Simulation summary

Q: What does HSE give for Pb₂SeTe (space group No. 12)?
A: The shortest distance between two atoms is 3.053 Å.

Task: estimate the HSE06+D3(BJ) result for hafnium tin sulfide (HfSnS₄) (space group No. 12).
Answer: calculated widest gap near the Fermi level 1.059 eV and calculated gap between filled and empty levels 1.059 eV

Task: estimate the GGA-PBEsol result for a (100)-cut slab of Ru₅Rh intermetallic (~12 Å thick ({10-11} of the parent hexagonal lattice), outermost Ru replaced by Ag).
Answer: calculated band gap 0.00 eV

Q: What does r2SCAN+SOC give for Ag replacing Au (Ag_Au) in Li₂AuSn₂ intermetallic (space group No. 70) (1-in-6 replacement) (remark: doubtful: it includes the strain energy of another functional's geometry)?
A: The substitution energy is 0.79 eV.

Q: What does GGA-PBEsol give for the (010) surface of W₄Ni₃ intermetallic (space group No. 8) (4.0 Å thin film) (remark: doubtful: the cell's symmetry or starting geometry may have kept it from a lower structure)?
A: The work function is 4.49 eV.

Q: What does HSE give for Zn substituting for Ga (site 1 of 4) in Ga2AlNP2 (space group Cm) (1 in 12) (remark: doubtful: it includes the strain energy of another functional's geometry)?
A: The substitution energy is 0.92 eV.

Q: What does GAM give for Y₃RhAlIn₂Ge₂ (space group No. 40) (remark: doubtful: it includes the strain energy of another functional's geometry)?
A: The energy of mixing from Y3RhAl3Ge2 and Y3RhIn3Ge2 in the P-62m structure is 12.68 meV/atom.

Q: What does GGA-PBEsol give for Co₈Fe₄Si₃Ge (space group No. 221)?
A: The volume is 10.8 Å³ per atom.

Q: What does r²SCAN give for neutral interstitial Ar (Arᵢ) in lanthanum iron iridium germanide (La₂FeIr₄Ge₃) (space group No. 115) (periodic cell with 30 atoms) (remark: not the ground state)?
A: The largest shift of a host atom is 1.945 Å.

Task: estimate the HSE result for the (001) surface of Rh₅In₆ intermetallic (space group No. 71) (6.8 Å thin film).
Answer: work function 4.47 eV

Q: What does r²SCAN give for the (010) surface of copper hafnium sulfide (Cu₂HfS₃) (space group No. 11) (9.1 Å thin film)?
A: The mean distance to the nearest neighbour is 2.277 Å, the distance between the film's outermost nuclei is 8.016 Å and the shortest distance between two atoms is 2.177 Å.

Task: estimate the r²SCAN result for Pt replacing Sn (Pt_Sn) in Cu₃Sn intermetallic (space group No. 194) (1-in-6 replacement).
Answer: density of states within about 0.4 eV of the Fermi level 0.296 states/eV per atom